Computed values

CCSD(T)//ωB97X-D3(BJ) predicts that the O-loss channel forming Mo(NH2)⁻ in DEA to gaseous MoO(NH2) (remark: not checked against measurements; some of this molecule's thresholds have a large triples correction) has a thermodynamic threshold energy at 0 K of 6.00 eV.
PBE0-D3(BJ)//ωB97X-D3(BJ) gives electron ionization of gaseous CrO2(OH)2 with neutral loss of CrO2(OH) to leave OH⁺ and 2 free electrons (remark: not checked against measurements; the double hybrid and the other functionals disagree) a thermodynamic threshold energy at 0 K of 16.24 eV.
PBE0-D3(BJ)//ωB97X-D3(BJ) gives the Cl-loss channel forming TaCl4(PH3)⁻ in DEA to gaseous TaCl5(PH3) (remark: not checked against measurements) a thermodynamic threshold energy at 0 K of 1.72 eV.
PBE0-D3(BJ)//ωB97X-D3(BJ) gives the gas-phase dissociative electron attachment e⁻ + HfI(NMe2)2 → HfI(NMe2)⁻ + NMe2 (remark: not checked against measurements) a thermodynamic threshold energy at 0 K of 3.21 eV.
ωB97M-V//ωB97X-D3(BJ) gives the gas-phase dissociative ionization e⁻ + Rh(iPr-amd)(CO) → Rh(iPr-amd)⁺ + CO + 2 e⁻ (iPr-amd: N,N'-diisopropylacetamidinato) (remark: not checked against measurements) a thermodynamic threshold energy at 0 K of 8.27 eV.
B2GP-PLYP-D3(BJ)//ωB97X-D3(BJ) gives the I-loss channel forming HfOI⁻ in DEA to gaseous HfOI2 (remark: not checked against measurements) a thermodynamic threshold energy at 0 K of 1.71 eV.
ωB97M-V//ωB97X-D3(BJ) gives the gas-phase ion-pair formation e⁻ + SiMe2(OMe) → SiMe(OMe)⁺ + CH3⁻ + e⁻ (remark: not checked against measurements) a thermodynamic threshold energy at 0 K of 9.95 eV.
CCSD(T)//ωB97X-D3(BJ) gives ion-pair production in the gas phase (e + Fe(CO)(NO) → CO⁺ + Fe(NO)⁻ + e) (remark: not checked against measurements; some of this molecule's thresholds have a large triples correction) a thermodynamic threshold energy at 0 K of 14.10 eV.
B2GP-PLYP-D3(BJ)//ωB97X-D3(BJ) gives the gas-phase dissociative ionization e⁻ + Si(nPr)Cl → SiCl⁺ + nPr + 2 e⁻ (remark: not checked against measurements) a thermodynamic threshold energy at 0 K of 10.18 eV.
CCSD(T)//ωB97X-D3(BJ) gives the gas-phase dissociative electron attachment e⁻ + HfCpH2 → HfCpH⁻ + H (remark: not checked against measurements) a thermodynamic threshold energy at 0 K of 2.61 eV.
B2GP-PLYP-D3(BJ)//ωB97X-D3(BJ) gives the Cl-loss channel forming NHCl⁻ in DEA to gaseous NHCl2 (remark: not checked against measurements) a thermodynamic threshold energy at 0 K of 0.70 eV.
B2GP-PLYP-D3(BJ)//ωB97X-D3(BJ) gives the gas-phase dissociative ionization e⁻ + nPrSH → CH3CH2CH2S + H⁺ + 2 e⁻ (parent molecule: 1-propanethiol) (remark: not checked against measurements) a thermodynamic threshold energy at 0 K of 17.13 eV.
PBE0-D3(BJ)//ωB97X-D3(BJ) predicts that the gas-phase dissociative ionization e⁻ + Se(NEtMe)(OH) → Se(OH) + NEtMe⁺ (rearranged) + 2 e⁻ (remark: not checked against measurements) has a thermodynamic threshold energy at 0 K of 7.44 eV.
CCSD(T)//ωB97X-D3(BJ) predicts that the gas-phase dissociative ionization e⁻ + AlH2Ph → AlHPh⁺ + H + 2 e⁻ (remark: not checked against measurements) has a thermodynamic threshold energy at 0 K of 10.12 eV.
B2GP-PLYP-D3(BJ)//ωB97X-D3(BJ) gives the gas-phase dissociative ionization e⁻ + PhCOOH → Ph⁺ + HOCO + 2 e⁻ (parent molecule: benzoic acid) (remark: this method's mean absolute error is over its lab check's limit) a thermodynamic threshold energy at 0 K of 12.78 eV.
CCSD(T)//ωB97X-D3(BJ) predicts that the gas-phase dissociative ionization e⁻ + SeMe → Se + CH3⁺ + 2 e⁻ (remark: not checked against measurements) has a thermodynamic threshold energy at 0 K of 12.42 eV.